{"formula": "Sc6SiS5", "sg": "No. 12", "xc": "the RPA on the bulk modulus (on r2SCAN's orbitals)", "RPA bulk modulus [GPa]": 98.5}
{"formula": "H-phase Ti2AlN", "xc": "the RPA on the bulk modulus (on r2SCAN's orbitals)", "RPA bulk modulus [GPa]": 159.8, "measured": "bulk modulus 169 GPa (MAX phase)"}